r2SCAN+rVV10 run on MnTiSe4 (C2/m) finished: logarithmic derivative of the magnetic moment with respect to volume = 0.05, bulk modulus −V(∂P/∂V) = 27.7 GPa
r²SCAN run on Y(CO3)2 (I-42d) finished: logarithmic derivative of the magnetic moment with respect to volume = 0.11, bulk modulus −V(∂P/∂V) = 92.0 GPa
r²SCAN run on Fe2Pd9Au (P4/mmm) finished: logarithmic derivative of the magnetic moment with respect to volume = 0.08, bulk modulus −V(∂P/∂V) = 181 GPa
r²SCAN run on Sc2N (I41/amd) finished: logarithmic derivative of the magnetic moment with respect to volume = 1.02, bulk modulus −V(∂P/∂V) = 119 GPa
r2SCAN+U run on Ca2Fe2O5 (Pbam) finished: logarithmic derivative of the magnetic moment with respect to volume = 0.13, bulk modulus −V(∂P/∂V) = 122 GPa
r²SCAN run on MgMn3Rh3P4 (P-6m2) finished: logarithmic derivative of the magnetic moment with respect to volume = 1.14, bulk modulus −V(∂P/∂V) = 141 GPa
r²SCAN run on Mn3Co (I4/mmm) finished: logarithmic derivative of the magnetic moment with respect to volume = 0.73, bulk modulus −V(∂P/∂V) = 105 GPa
r2SCAN+rVV10 run on YRhBi2 (I4/mmm) finished: logarithmic derivative of the magnetic moment with respect to volume = 1.45, bulk modulus −V(∂P/∂V) = 74.7 GPa
r²SCAN run on Fe13Co2 (C2/m) finished: logarithmic derivative of the magnetic moment with respect to volume = 0.53, bulk modulus −V(∂P/∂V) = 183 GPa
r²SCAN run on Sc5FeZn4 (P4/mmm) finished: logarithmic derivative of the magnetic moment with respect to volume = 1.37, bulk modulus −V(∂P/∂V) = 80.0 GPa
r²SCAN run on LaMgGe (P4/nmm) finished: logarithmic derivative of the magnetic moment with respect to volume = 0.96, bulk modulus −V(∂P/∂V) = 59.6 GPa
r2SCAN+U run on NiFeSi2O6 (C2/c) finished: logarithmic derivative of the magnetic moment with respect to volume = 0.01, bulk modulus −V(∂P/∂V) = 89.8 GPa